- tetragonal ordered Cs₂SbI₀.₅Br₀.₅Cl₅ (space group P4/mmm, #123): HSEsol energy of formation -1.43 eV/atom
- orthorhombic BeNO₃F (space group P2₁2₁2₁, #19): HSE calculated least direct gap 5.76 eV
- orthorhombic MnHoB₄ (space group Pbam, #55): r²SCAN (remark: 4f moments left out) largest atomic moment 2.01 μB, magnetisation 0.00 T, size of the spin polarisation at Fermi level 0.00 %, lead of parallel spins over the best other order -17 meV per magnetic atom
- CsRb3CaCr3Br6Cl6 (space group R-3): r2SCAN+rVV10 shear modulus 17 GPa, Young's modulus 44 GPa
- orthorhombic FeCoNiCuSr₂N₄ (space group Immm, #71): the learned potential PET-OMATPES, at its own relaxed structure and not DFT's volume in a learned potential, at its own relaxed structure 13.81 Å³ per atom, formation energy in a learned potential, at its own relaxed structures -0.219 eV per atom, energy above rivals in a learned potential, at its own relaxed structures 198 meV per atom
- tetragonal potassium vanadyl phosphate (space group P4/n, #85): r2SCAN+U (remark: the magnetic order is undecided) net moment 0.12 μB/atom
- monoclinic AlSi₃N₅ (space group P2₁/m, #11): r²SCAN calculated band gap 3.83 eV
- tetragonal RuAlO₄ (space group I4₁md, #109): HSE largest atomic moment 1.52 μB, magnetisation 0.00 T